DFT results

Ni2TaAl in P4/mmm / r2SCAN / formation energy: -0.44 eV/atom
Y2O2Te in I4/mmm / PBEsol / volume: 18.6 Å³/atom
TaTiAlMo5 in I4mm / r2SCAN / calculated band gap: 0.00 eV
TiMoSe4 in P2/m / r2SCAN+rVV10 / volume: 21.1 Å³/atom
TaHf7N4 in P3m1, -0.8% biaxial strain in the (0001) plane / HSE06 / calculated band gap: 0.00 eV
V2MoSi2 in P4/mbm / HSE06 / volume: 13.2 Å³/atom
MgHg5S2Te4 in P3m1, +1.2% biaxial strain in the (0001) plane / PBEsol+D3 / energy relative to the unstrained cell: 2.263 meV/atom / mean in-plane stress, positive in tension: 1.058 GPa
TlCrF6 in R-3, +0.75% biaxial strain in the (0001) plane / SevenNet-0 (machine-learned potential) / energy relative to the unstrained cell: 0.094 meV/atom / mean in-plane stress, positive in tension: 0.131 GPa